* hydroxylated α-Al$_2$O$_3$(0001) termination with 15.3 μ-OH/nm², surface O atom (bonded to 2 Al, and to Al of the adsorbate; level with the adsorbate-free surface's top heavy atom) beside the adsorbed product of the step O-AlCl2* + H2O → O-AlCl(OH)* + HCl (earlier: AlCl3 monomer binds at O-H and loses Cl as HCl), at a coverage of 0.73/nm²: r2SCAN ΔSCF on r2SCAN+rVV10 geometries (remark: its lab check passed, but had no case like this; the product may have lower forms) binding energy E$_b$ of the oxygen 1s level with respect to the vacuum level of the surface without adsorbates (calibrated to one measured line) 534.05 eV, E$_B$(O 1s) − E$_B$(substrate O 1s) -0.19 eV, initial-state term of ΔE$_B$(O 1s) relative to the substrate line -0.65 eV, O 1s XPS shift due to final-state effects, measured from the substrate's own peak 0.46 eV
* SiO$_2$ (amorphous, Si-CH$_3$ coverage 4.1 nm⁻²), O atom (in O2; bonded to O, and to C of the surface) of reacted O2 (turned into CH3O2 (with CH3 from the slab, on Si)), at a coverage of 0.69/nm²: PBEsol ΔSCF on r2SCAN+rVV10 geometries (remark: its lab check passed, but had no case like this; one small patch, and a learned potential made the glass; other products may be lower; less sure, as electrons probably drifted into a level that the hole pulls down) binding energy E$_b$ of the oxygen 1s level with respect to the vacuum level of the surface without adsorbates (calibrated to one measured line) 539.27 eV, E$_B$(O 1s) − E$_B$(substrate O 1s) 1.96 eV
* ($\bar{1}$11)-oriented monoclinic HfO$_2$ after surface hydroxylation (2.3 × 10¹⁴ terminal and 2.3 × 10¹⁴ bridging OH groups/cm²), surface O atom (bonded to H and Hf, and to Hf of the adsorbate; donating an H bond to O; 0.3 Å above the adsorbate-free surface's top heavy atom) beside intact adsorbed HfCl4, at a coverage of 0.76/nm²: PBEsol ΔSCF on r2SCAN+rVV10 geometries (remark: its lab check passed, but had no case like this; partly dissociated, with a bond stretched by over 18%; at best metastable, as a reacted form is lower; a bond of the surface opens) binding energy E$_b$ of the oxygen 1s level with respect to the vacuum level of the surface without adsorbates (calibrated to one measured line) 536.40 eV, E$_B$(O 1s) − E$_B$(substrate O 1s) 1.06 eV